Calculated properties

compound  symmetry  method  remark  energy of formation [eV/atom]
Zr-Sc-Zn compound ZrScZn4  P63mc  DFT (LDA)  doubtful: it includes the strain energy of another functional's geometry  -0.32
lutetium titanium oxide Lu3TiO  Pm-3m  hybrid DFT (HSE06)  doubtful: it includes the strain energy of another functional's geometry  -1.05
lead bismuth oxide Pb3BiO6  R-3  hybrid DFT (HSE06)  doubtful: it includes the strain energy of another functional's geometry  -0.89
ReWTe4  P-3m1  hybrid DFT (HSE06)  doubtful: it includes the strain energy of another functional's geometry  0.01
Zr-Pt-Ga compound ZrPtGa  P-62m  DFT (r2SCAN)  -  -1.08
indium tin iodide In2SnI6  R3  SCAN+rVV10  -  -0.73
barium palladium silicide BaPd2Si  P63/mmc  DFT-PBEsol  -  -0.69
cobalt platinum iridium silicide CoPtIr2Si4  Pm  MACE-MPA-0 (machine-learned potential)  -  -0.66
Hf-Ni compound Hf7Ni6  R-3m  DFT-PBEsol  -  -0.37
PdPt3Si4  Cc  rMS-RPBEl  doubtful: it includes the strain energy of another functional's geometry  -0.66
CdZrSi2O7  C2  DFT-PBEsol  -  -2.75
Zr-In-Ga compound Zr3In2Ga  P4/mmm  GAM  -  -0.40